compound; symmetry; system; measured; theory; remark; K0 [GPa]
tetragonal IrPd₅Si₃; I4̄m2, #119; -; -; DFT-r2SCAN; -; 190
orthorhombic MnNi₃Se₂S₂; Cmm2, #35; -; -; SevenNet-l3i5 (machine-learned potential); -; 32
tetragonal Cu₆AgAuZn₄; I4/mmm, #139; -; -; PET-OMat-S (machine-learned potential); -; 118
tetragonal YHfGe; P4/nmm, #129; using the YTiGe cell parameters; -; MACE-MPA-0 (machine-learned potential); -; 122
tetragonal Sc₂Zn; I4/mmm, #139; -; -; PET-OMat-S (machine-learned potential); -; 61
tetragonal ZrCoGe₂; P4/nmm, #129; -; -; MACE-MPA-0 (machine-learned potential); -; 132
Sr2AgSb; Fm-3m; -; -; DFT-r2SCAN; -; 37
hexagonal Ti₆PdSe₂; P6̄2m, #189; -; -; PET-OMat-S (machine-learned potential); -; 131
cubic UV₂; Fd3̄m, #227; -; -; DFT-PBEsol; -; 161
rhombohedral Y₃Co₇Ir₂; R3̄m, #166; -; -; SevenNet-0 (machine-learned potential); doubtful: the cell is unstable against strain in DFT; 125
triclinic BaCaZnSe₃; P1, #1; P1 atomic arrangement with 67% mixed pairs; -; MACE-MPA-0 (machine-learned potential); -; 27
bcc Cs; -; -; bulk modulus = 2 GPa (measurement temperature between 1 and 300 K); DFT-PBEsol; -; 2